DFT results

According to r2SCAN, cubic boron arsenide (BAs) (space group F-43m) (uniaxial strain ⊥ (100), zero transverse strain) has a length of the most stretched B–As bond at 0% tensile strain of 2.072 Å, a length of the most stretched B–As bond at 1.2% tensile strain of 2.081 Å, a length of the most stretched B–As bond at 3% tensile strain of 2.093 Å, a length of the most stretched B–As bond at 6% tensile strain of 2.115 Å, a length of the most stretched B–As bond at 9% tensile strain of 2.136 Å and a length of the most stretched B–As bond at 12% tensile strain of 2.158 Å.